Simulation summary

Task: estimate the BEEF-vdW result for an YRh2GaSi(1 0 0) slab (P4/nmm) (4.1 Å thick) (remark: doubtful: it includes the strain energy of another functional's geometry).
Answer: surface formation energy 1.45 J/m²

Q: What does DFT-LDA give for a LaYAg2(1 1 0) slab (Fm-3m) (10.4 Å thick) (remark: doubtful: it includes the strain energy of another functional's geometry)?
A: The surface formation energy is 1.01 J/m².

Q: What does GAM give for the (110) surface of Rh3Co7 (Amm2) (7.8 Å film) (remark: doubtful: it includes the strain energy of another functional's geometry)?
A: The surface formation energy is 2.33 J/m².

Task: estimate the BEEF-vdW result for a Sc4PtIn3(1 1 0) slab (P4/mmm) (9.1 Å thick) (remark: doubtful: it includes the strain energy of another functional's geometry).
Answer: surface formation energy 0.99 J/m²

Q: What does DFT (PBEsol) give for a Sc5Pd4Au(1 0 1) slab (P4/mmm) (12.8 Å thick)?
A: The surface formation energy is 1.73 J/m².

Q: What does HISS+SOC give for the (010) surface of CuGe2As3 (Imm2) (5.9 Å film) (remark: doubtful: it includes the strain energy of another functional's geometry)?
A: The surface formation energy is 0.81 J/m².

Q: What does SevenNet-0 (machine-learned potential) give for a Pr2Fe2O3Se2(1 0 0) slab (I4/mmm) (3.9 Å thick)?
A: The surface formation energy is 0.67 J/m².

Task: estimate the HSEsol+SOC result for a ZrAuGa(1 1 0) slab (Pnma) (3.4 Å thick) (remark: doubtful: it includes the strain energy of another functional's geometry).
Answer: surface formation energy 1.86 J/m²

Q: What does r²SCAN+SOC give for a HfZr4Zn(1 0 1) slab (P4/mmm) (12.2 Å thick) (remark: doubtful: it includes the strain energy of another functional's geometry)?
A: The surface formation energy is 1.85 J/m².

Q: What does DFT (PBEsol) give for the (10-10) surface of LaY2In6 (P6/mmm) (7.4 Å film)?
A: The surface formation energy is 0.86 J/m².

Q: What does HSE06 hybrid DFT give for a FePd2Cu(1 1 0) slab (P4/mmm) (7.7 Å thick) (remark: doubtful: it includes the strain energy of another functional's geometry)?
A: The surface formation energy is 1.46 J/m².

Q: What does DFT (PBEsol) give for a TiIr2RhAl4(11-20) slab (R-3m) (6.4 Å thick) (remark: not the ground state)?
A: The surface formation energy is 1.81 J/m².